a-InGaZnO4 (cooling rate 270 K/ps), O atom (bonded to 1 In, 2 Ga and 1 Zn at 1.88 to 2.34 Å), non-defective cell, melt-quench realization 5 by HSE06 on r²SCAN geometries (remark: such values missed their lab check; a learned potential made the glass) -> ¹⁷O C_Q -3.16 MHz
gas-phase dissociative electron attachment e⁻ + SiEt → Si⁻ + C2H5 by PBE0-D3(BJ)//ωB97X-D3(BJ) (remark: not checked against measurements) -> thermochemical threshold at 0 K 1.32 eV
a-HfO2 (6.7 OH/nm²), reaction O-H* + Hf(NMe2)4 → O-Hf(NMe2)3* + HNMe2 (Hf(NMe2)4 = tetrakis(dimethylamido)hafnium) at a full inhibitor layer of acetylacetone (enol) (bound by Hacac + OH* → C5H7O2* + H2O; 3.3 per nm²), less one molecule per cell,, 1.19 nm² surface unit cell by HSE06-D3(BJ)//r²SCAN+rVV10 (remark: not checked against measurements; a surface atom is drawn up, over an unknown barrier; an unconfirmed saddle; one patch of a glass that a learned potential made) -> transition-state level, with the zero of energy at the separated reactants 0.69 eV, activation barrier from the adsorbed state 1.51 eV, ΔETS, inhibited minus uninhibited surface, each at its best site 2.75 eV
gaseous Fe(CO)4(OH2), name: aquatetracarbonyliron by B2GP-PLYP-D3(BJ)//ωB97X-D3(BJ) (remark: not checked against measurements; the double hybrid and the other functionals disagree) -> ionisation energy (vertical) 8.82 eV, adiabatic IE 8.07 eV
a 5-atom Cu cluster on bare ZrN(100), unreacted with the surface by RPBE (remark: the same calculation in r2SCAN+rVV10 missed its lab check; the flat form isn't level) -> energy of the heaped or upright form less the flat-lying form 0.01 eV
gaseous Hf(NMe2)2(OiPr)⁺, singlet, cation of: bis(dimethylamido)(isopropoxo)hafnium by ωB97X-D3(BJ) -> ZPE 7.185 eV
BaZrO3 perovskite, epitaxial (111) film, 0% in-plane biaxial strain, P-1 symmetry by PBEsol (remark: not checked against measurements; its symmetry isn't settled) -> min. optical phonon freq. at Γ (20 atoms/cell, no NAC) 22 1/cm, maximum zone-center optical frequency ω_max for the 20-atom cell excluding LO-TO splitting 788 1/cm
HNMe2 adsorbed on bare NiAl(110), not dissociated, surface concentration 1.08E14 cm-2 by r²SCAN+rVV10 -> deformation energy of the surface 0.13 eV, ΔE_def of the adsorbate 0.04 eV, interaction energy (E_int) of the distorted fragments, adsorbate and surface -1.38 eV, E_ads,nl (nonlocal dispersion part of the adsorption energy) -0.28 eV
the gas-phase dissociative ionization e⁻ + Ni(NMe2) → Ni + NMe2⁺ + 2 e⁻ by r²SCAN-D4//ωB97X-D3(BJ) (remark: not checked against measurements; the double hybrid and the other functionals disagree; an electronic state is unsure; a ground state's spin is unsure; the ion is taken intact, though it has a lower isomer) -> thermochemical threshold at 0 K 10.96 eV
β-Si3N4(0001) with 6.0 OH and 6.0 NH per nm², reaction O-H* + HfCl4 → O-HfCl3* + HCl at a full inhibitor layer of bis(dimethylamino)dimethylsilane (bound by SiMe2(NMe2)2 + H* → SiC4H12N* + C2H7N; 2.0 per nm²), less one molecule per cell,, 1.50 nm² cell, gas at 10 Pa by transition-state theory on rev-vdW-DF2//r²SCAN+rVV10 (remark: not checked against measurements; from a constrained structure, not a true saddle; the slab has a lower form; with estimated vibrations) -> lg(r_net / s⁻¹) per site, competing pathways excluded, T = 150 °C -3.8, lg(r_net / s⁻¹) per site, competing pathways excluded, T = 250 °C -1.0, lg(r_net / s⁻¹) per site, competing pathways excluded, T = 350 °C -0.9
amorphous In-Ga-Zn oxide (In:Ga:Zn = 10:1:1), O atom (bonded to 3 In and 1 Zn at 2.12 to 2.32 Å), defect-free, quenched sample 1 by HSE06 on r²SCAN geometries (remark: such values missed their lab check; a learned potential made the glass; the sign means little, as η is near 1) -> ¹⁷O C_Q 2.35 MHz
gaseous Nb(C2H6Se)Cl5 (C2H6Se has SMILES C[Se]C), from the crystal with space group Cmc21, 2 formula units per primitive cell by rev-vdW-DF2 -> molecular dipole moment 4.66 D, lowest harmonic wavenumber 35 1/cm, ⟨Nb–Cl⟩ 2.329 Å, ⟨Nb–Se⟩ 2.881 Å